First-principles data

trigonal Ca2NH in P-3m1 was studied in rVV10, where its formation energy equals -0.85 eV per atom.
tetragonal Sr3Sc2Li2O5Se2 in I4/mmm was studied in r²SCAN+D3(BJ), where its formation energy equals -2.96 eV per atom.
monoclinic Ba2SrPbPt2O6 in Cm was studied in DFT-LDA (remark: doubtful: it includes the strain energy of another functional's geometry), where its formation energy equals -2.02 eV per atom.
tetragonal CaNiGe in P4/nmm was studied in DFT-LDA, where its formation energy equals -0.63 eV per atom.
Within DFT (PBEsol), trigonal LuGa3Al2P6 in P3m1 is found to have a formation energy of -0.51 eV per atom.
monoclinic Sn3Ge3SiC in Pm was studied in DFT (PBEsol) (remark: doubtful: this method may have relaxed the cell to another structure than the given one), where its formation energy equals 0.41 eV per atom.
scheelite LuNbO4 was studied in DFT-LDA (remark: doubtful: it includes the strain energy of another functional's geometry), where its formation energy equals -3.54 eV per atom.
Within HSE06 hybrid DFT, Ir4Co in R-3m is found to have a formation energy of -0.05 eV per atom.
cubic CrFeCoSn in F-43m was studied in r2SCAN meta-GGA (remark: doubtful), where its formation energy equals 0.18 eV per atom.
hexagonal Ca2Zn2SiAs in P-6m2 was studied in DFT (PBEsol), where its formation energy equals -0.56 eV per atom.
Within DFT-LDA, orthorhombic Sc2InGaN4 in Cmmm is found to have a formation energy of -1.18 eV per atom.
Within PET-OMAD-S (machine-learned potential), trigonal GaAl3N2As2 in P3m1 is found to have a formation energy of -0.40 eV per atom.
Within SevenNet-l3i5 (machine-learned potential), Mg2HgZn3O6 in P3m1 is found to have a formation energy of -1.58 eV per atom.
monoclinic In5P3AsSb in Cm was studied in DFT-LDA, where its formation energy equals -0.18 eV per atom.
Within rSCAN, Sc2Si3 in Imm2 is found to have a formation energy of -0.57 eV per atom.
tetragonal Zr2RuIn in P4/mmm was studied in SCAN+rVV10, where its formation energy equals -0.57 eV per atom.
hexagonal Ti2AlN in P63/mmc was studied in BEEF-vdW (remark: doubtful: it includes the strain energy of another functional's geometry), where its formation energy equals -1.13 eV per atom.
Within SOGGA, tetragonal Cu2HgPbTe4 in I-42m is found to have a formation energy of -0.03 eV per atom.
rhombohedral BaZn in R-3m was studied in HSE06 hybrid DFT (remark: doubtful: it includes the strain energy of another functional's geometry), where its formation energy equals -0.17 eV per atom.
tetragonal HgIn2Se4 in P-42m was studied in r²SCAN+D3(BJ), where its formation energy equals -0.58 eV per atom.
Within r²SCAN+rVV10, orthorhombic VMnIrNi in Pmmm (remark: doubtful) is found to have a formation energy of -0.40 eV per atom.
orthorhombic TaNbCN in Pmn21 was studied in r2SCAN meta-GGA, where its formation energy equals -0.96 eV per atom.
orthorhombic Tl2H2IBr3 in Fmm2 was studied in DFT (PBEsol), where its formation energy equals -0.61 eV per atom.
Within BEEF-vdW, cubic Mg2SiS4 in Fd-3m is found to have a formation energy of -1.09 eV per atom.